Simulation summary

r²SCAN+rVV10 gives TaRhTe4 (Pmn21) a Rh 4d orbital occupancy per atom of 8.3, a normalized first moment of the occupied Rh 4d projected density of states about EF of -3.40 eV, a Ta 5d orbital occupancy per atom of 4.0, a normalized first moment of the occupied Ta 5d projected density of states about EF of -3.02 eV, a Te 5s orbital occupancy per atom of 1.8 and a normalized first moment of the occupied Te 5s projected density of states about EF of -11.76 eV.
r²SCAN+rVV10 predicts that Cl3 Pr3 Ru1 (No. 62) has an E_form of -1.7 eV per atom.
hybrid DFT (HSE06) gives Au1 Ge12 P3 Si16 (No. 1) a computed energy band gap of 0.5 eV.
DFT (r2SCAN) gives Co2 Pd1 Zr2 (No. 127) an average atomic basin volume of zirconium from Bader analysis of 13.6 Å3, an average atomic basin volume of cobalt from Bader analysis of 15.8 Å3 and an average atomic basin volume of palladium from Bader analysis of 21.1 Å3.
DFT (r2SCAN) predicts that Ir1 Mg8 Pt2 (No. 12) has a ρλ figure of merit along the worst transport axis of 19.3 ×10⁻¹⁶ Ω m².
DFT (r2SCAN) predicts that Cd1 Np2 O9 Rb3 (No. 164) has a shortest Np–O bond length of 1.97 angstrom, a shortest Cd–O bond length of 2.32 angstrom and a shortest Rb–O bond length of 3.01 angstrom.
DFT (r2SCAN) predicts that F8 Pd1 Zn2 (No. 12) has a stiffness matrix element C11 of 123 GPa, a stiffness matrix element C12 of 44.2 GPa, a stiffness matrix element C13 of 64.0 GPa, a stiffness matrix element C22 of 172 GPa, a stiffness matrix element C23 of 48.6 GPa and a stiffness matrix element C33 of 121 GPa.
r²SCAN+rVV10 predicts that K2 Np1 Se4 Sr1 (No. 10) has a shortest Np–Se bond length of 2.80 angstrom, a shortest Sr–Se bond length of 3.07 angstrom and a shortest K–Se bond length of 3.22 angstrom.
r²SCAN+rVV10 predicts that Na4SrSi2Te6 (C2) has an energy separation between the two highest valence bands of 0.05 eV.
DFT (r2SCAN) gives NiCu3Zn4 (P4/mmm) a modulus of rigidity (G) of 41.6 GPa, an E of 114 GPa, a Poisson's ratio of 0.37, a mass density of 8.66 g cm⁻³, a bulk modulus under hydrostatic loading of 141 GPa and an A^U of 9.1.
r²SCAN+rVV10 gives Ag2 Ca1 Se4 Si1 (No. 23) an EFG Vzz (Ag) of 12.2 ×10²¹ V/m², an asymmetry parameter of the electric field gradient at Ag of 0.80, an EFG Vzz (Ca) of -2.58 ×10²¹ V/m², an asymmetry parameter of the electric field gradient at Ca of 0.03, a magnitude of the Ca quadrupole coupling constant of 2.55 MHz and a Ca NQR frequency ν_NQR (highest line) of 0.545 MHz.
DFT (r2SCAN) gives As2 Ta5 W1 (No. 71) an interband part of Im ε(ω) at a photon energy of 0.5 eV of 51, an interband part of Im ε(ω) at a photon energy of 0.75 eV of 37, an interband part of Im ε(ω) at a photon energy of 1 eV of 30, an interband part of Im ε(ω) at a photon energy of 1.25 eV of 28, an interband part of Im ε(ω) at a photon energy of 1.5 eV of 32 and an interband part of Im ε(ω) at a photon energy of 2 eV of 25.